Crystal, Space group, Theory, Clamped-ion permittivity ε_∞ computed with the r2SCAN functional
Mg3P2, Ia-3, r2SCAN, 6.41